DFT results

According to r2SCAN meta-GGA, Zn on Hf's site near the interface of amorphous HfO2 on amorphous InGa3Zn2O8 (2.5 Å into the amorphous HfO2 from interface 2, at a site bonded to 6 O) (remark: one site in one model; one charge is only metastable; the glass itself may hold the carrier; includes a wider rearrangement of the stack; involves a charge at which the stack's own anions bond to each other; not converged with the cell's size; the same calculation in HSE06 missed its lab check) has a transition level above valence band of amorphous InGa3Zn2O8 (+1/0) of -0.08 eV. According to r2SCAN meta-GGA, substitutional N on an O site near the amorphous Al2O3/amorphous InGa3Zn2O8 interface (6.3 Å into the amorphous InGa3Zn2O8 from interface 1) (remark: one site in one model; one charge is only metastable; the glass itself may hold the carrier; includes a wider rearrangement of the stack; an unsure charge correction; the same calculation in HSE06 missed its lab check) has a transition level above valence band of amorphous InGa3Zn2O8 (+4/+3) of 2.24 eV and a transition level above valence band of amorphous InGa3Zn2O8 (+4/-1) of 1.84 eV.